Computed values

crystal & space group & theory & remark & density of states within about 0.4 eV of the Fermi level [states/eV per atom] \\
\hline
Cu$_3$NiAl$_8$ & Pm-3m & DFT (PBEsol) & doubtful & 0.286 \\
Ta$_2$NbRu & P4/mmm & hybrid DFT (HSE06) & - & 0.436 \\